hexagonal Cu1 Nb1 Se2 (11-20) (space group P63mc), 8.8 Å film / PET-OMat-S (machine-learned potential) / surface energy 0.74 J/m²
hexagonal ditantalum nitride (space group P-31m), substitutional Cd impurity at the Ta site (Cd_Ta), 1 in 18 / DFT-HSE06 (remark: doubtful: it includes the strain energy of another functional's geometry) / substitution energy 3.57 eV
Ca4RhAg3 (space group R-3m), neutral Ag vacancy (next to 3 Ag, 8 Ca and 3 Rh), 32-atom cell / vdW-DF-C09 / density of states within about 0.4 eV of the Fermi level 0.514 states/eV per atom
monoclinic tin sesquiselenide (space group Cc), neutral vacancy on the Se sublattice (V_Se) (site 2 of 3), 30-atom cell / M05-2X / calculated widest gap near the Fermi level 3.451 eV / calculated gap between filled and empty levels 3.451 eV
Ga2 Nb2 Ti1, thin (100)-oriented layer, about 14 Å thick (on the ordered crystal's own axes), with In for the outermost Ga / DFT-HSE06 (remark: doubtful) / work function 4.09 eV
PdCoO2 delafossite, substitutional Te impurity at the Co site (Te_Co), 1 in 7 / DFT-PBEsol / density of states within about 0.4 eV of the Fermi level 0.474 states/eV per atom
triclinic As1 Fe1 H1 Li1 O5 (space group P-1) / PBEsol+DMFT (remark: not the ground state) / largest lasting moment of a d shell in the paramagnet 4.730 μB / largest instantaneous moment of a d shell 4.755 μB
tetragonal Hf1 Pd5 Sc4 (101) (space group P4/mmm), 12.8 Å film / DFT-PBEsol / density of states within about 0.2 eV of the Fermi level 0.781 states/eV per atom
rhombohedral Bi1 Cd2 O6 Y1 (space group R3) / DFT-r2SCAN / lattice constant a 5.688 Å / lattice constant c 14.89 Å
VSnO4 (space group I41md), (100) surface, 9.8 Å film / DFT-PBEsol / density of states within about 0.2 eV of the Fermi level 0.300 states/eV per atom / spin polarisation near the Fermi level 59.57 % / largest spin moment on one atom 1.075 μB
Ba4SiGe (space group R-3m), (11-20) surface, 5.5 Å film / DFT-HSE06 / ionization potential 2.39 eV
monoclinic Al1 Au2 Cu2 In3 Te8 (space group C2) / PET-OMat-S (machine-learned potential) / energy of formation -0.27 eV per atom